Simulation summary

formula & system & functional & remark & result \\
\hline
oxygen vacancy (V_O) in amorphous indium gallium zinc oxide with In:Ga:Zn = 3:1:1 & sample #6, 168 atoms & DD-PBE0 + transition-state theory with r2SCAN prefactors & a learned potential made the glass; not checked against measurements & log10(D [cm²/s]) (q = +2, T = 100 °C) -23.0; log10(D [cm²/s]) (q = +2, T = 200 °C) -18.0 \\
low-density a-InGaZnO$_{4}$ (5.24 g/cm³) with interstitial H & sample #2, 168 atoms & HSE06 + transition-state theory with r2SCAN prefactors & a learned potential made the glass; the activation energy is too high, to judge by measurements & common logarithm of the defect's effective diffusion coefficient in cm² s⁻¹, 100 °C, E$_{F}$ = E$_{C}$, trapping at charge -1 included -14.7; common logarithm of the defect's effective diffusion coefficient in cm² s⁻¹, 200 °C, E$_{F}$ = E$_{C}$, trapping at charge -1 included -12.1; common logarithm of the defect's effective diffusion coefficient in cm² s⁻¹, 300 °C, E$_{F}$ = E$_{C}$, trapping at charge -1 included -10.5; common logarithm of the defect's effective diffusion coefficient in cm² s⁻¹, 400 °C, E$_{F}$ = E$_{C}$, trapping at charge -1 included -9.3 \\